VMnCo4Si2 (No. 166); r²SCAN; ρ 7.46 g/cm³; energy relative to competing phases 8 meV atom⁻¹; cohesive energy of the solid 5.01 eV atom⁻¹; DOS at the Fermi level 0.43 per eV per atom
Hf3OsCu2 (P-3m1), (10-13) surface; r²SCAN; surface formation energy 2.0 J/m²
SrSn3Te4 (No. 166); r2SCAN+rVV10; ρ 5.95 g/cm³; energy relative to competing phases 38 meV atom⁻¹; cohesive energy of the solid 3.48 eV atom⁻¹
Hg3BeTe4 (No. 215); G0W0 with spin-orbit coupling; calculated electronic band gap 0.6 eV